Computed values

rhombohedral lanthanum aluminium oxide (space group R-3c), complex of a substitutional strontium impurity at the lanthanum site and an interstitial hydrogen atom (Sr_La–H_i), in its lowest form at each charge
functional: r2SCAN
remark: rough, as the host's stress is far from linear; the pair may not be bound; depends on the cell's size; not checked against measurements
pressure coefficient of the transition level's height above the valence band (0/-2): 11 meV/GPa
pressure coefficient of the transition level's depth below the conduction band (0/-2): -17 meV/GPa